Calculated properties

## ZrNb2 in Fd-3m, no. 227, substitutional Hf impurity at the Zr site (HfZr), 12.5% Hf
DFT (LDA) results
near-Fermi-level density of states (DOS, window half-width ≈ 0.4 eV): 1.530 states/eV per atom